Computed values

At the DFT-HSE06 level, LaNiZn in P4/nmm shows a density of states within about 0.2 eV of the Fermi level of 0.565 states/eV per atom. At the HISS level, zinc indium selenide in P-42m (biaxially strained by -2% in the (001) plane) shows a calculated smallest direct gap of 2.339 eV, an energy relative to the unstrained cell of 4.158 meV/atom and a mean in-plane stress, positive in tension of -1.278 GPa. When unstrained ZnIn2Se4 (phase not stated) is measured, the smallest direct gap is 2.0 eV. At the r2SCAN+D4 level, Mg₅AsP₇ in Cm (remark: doubtful) shows a mean electronic relative permittivity of 10.75 and a long-wavelength refractive index (mean over directions) of 3.279. At the DFT-PBEsol level, Zn₃STe₂ in P-3m1 shows a volume of 20.3 Å³ per atom. At the DFT-PBEsol level, Cu₃AsTe₂Se₂ in C2 (uniaxial [001] strain of +2%) shows a volume of 23.4 Å³ per atom. At the DFT-r2SCAN level, BaScCuTe₃ in Cmcm shows a lattice constant a of 4.344 Å, a lattice constant b of 14.80 Å, a lattice constant c of 11.06 Å, a density of 5.871 g/cm³ and a mean distance to the nearest neighbour of 2.817 Å. At the DFT-HSE06 level, La₃YPSbBi₂ in Pm shows an energy of formation of -1.41 eV per atom. At the DFT-HSE06 level, InAl₂NSb₂ in Cm shows a volume of 23.0 Å³ per atom. At the DFT-PBEsol level, LaYPdZn in Amm2 shows a Poisson's ratio (Hill average) of 0.386, a longitudinal speed of sound in a polycrystal of 3.546 km/s, a transverse speed of sound in a polycrystal of 1.527 km/s and an elastic Debye temperature of 178.7 K. At the DFT-PBEsol level, BaPbTi₃O₈ in Cm shows a bulk modulus of 91 GPa. At the OFR2 level, Ni₂PtAg₃Bi₆ in R-3 (biaxially strained by +0.5% in the (0001) plane) shows a density of states within about 0.4 eV of the Fermi level of 0.408 states/eV per atom. At the PET-OMat-S+D3(BJ) (machine-learned potential) level, Mg₂CaI₆ in C2/m (remark: without LO-TO splitting) shows a top optical phonon of 249 cm⁻¹. According to QSGW, tetragonal lead titanium oxide in P4mm has a calculated band gap of 4.29 eV. According to GFN1-xTB (tight binding), InGa3P3As in Amm2 (-0.5% uniaxial strain along [001]) has a volume of 23.4 Å³ per atom. At the DFT-HSE06 level, Mg2Ti2Zr in I4/mmm shows an energy of formation of 0.11 eV per atom. According to HISS, YSn₂N₃ in P-3m1 has a lowest optical phonon at the zone centre (negative if imaginary) of -803.9 cm⁻¹. At the DFT-r2SCAN level, WNi in P4/mmm (cell parameters taken from WIr) shows a net moment of 0.36 μB per atom. At the WC level, Rb₄AuCl₃ in Cmmm (cell parameters taken from Rb₄AuBr₃) shows a calculated band gap of 3.43 eV. At the DFT-HSE06 level, Ba₂LaTaO₆ in C2/m shows an energy of formation of -3.19 eV per atom. According to DFT-r2SCAN, ScHf₄Ti in Amm2 has a density of states within about 0.2 eV of the Fermi level of 0.691 states/eV per atom. At the DFT-PBEsol level, Sr3CaAg8 in Cm shows a longitudinal speed of sound in a polycrystal of 3.418 km/s, a transverse speed of sound in a polycrystal of 1.709 km/s and an elastic Debye temperature of 197.9 K. At the GFN1-xTB (tight binding) level, Al2GaAs3 in R3 shows a shear modulus (Hill average) of 29.09 GPa, a Young's modulus (Hill average) of 75.66 GPa, an elastic constant C11 of 105.0 GPa, an elastic constant C12 of 48.12 GPa, an elastic constant C13 of 33.67 GPa and an elastic constant C33 of 128.5 GPa. At the HSE06+D3(BJ) level, VWS₄ in Amm2 (remark: doubtful; without LO-TO splitting) shows a top optical phonon of 489 cm⁻¹. According to DFT-PBEsol, SiGe₇ in R3 has a volume of 20.4 Å³ per atom.